DFT results

compound & space group & case & theory & result \\
\hline
HfSn2S2Se4 & - & sheet & optB88-vdW & valence band maximum below the vacuum level 6.09 eV \\
InAlP2 & I-42d & (110) surface, 8.0 Å film & WC & valence band maximum below the vacuum level 5.49 eV \\
Ag1 P1 S4 & P$\bar{1}$, #2 & P-site Ge, 1 of 6 replaced & r2SCAN+D3(BJ) & unit cell dimension a 5.767 angstrom; b 6.917 angstrom; unit-cell edge length c 7.841 angstrom; doped-site bond distance d$_{avg}$, averaged over the 4 nearest neighbours 2.208 angstrom; ΔV$_{atom}$/V$_{atom}$ -0.032 % \\
Al1 As1 In4 P4 & Imm2, #44 & In-site Ru (site 3 of 4), 1 of 20 replaced & DFT (r2SCAN) & unit cell dimension a 4.100 angstrom; b 4.112 angstrom; unit-cell edge length c 29.42 angstrom; doped-site bond distance d$_{avg}$, averaged over the 4 nearest neighbours 2.291 angstrom; ΔV$_{atom}$/V$_{atom}$ -1.275 % \\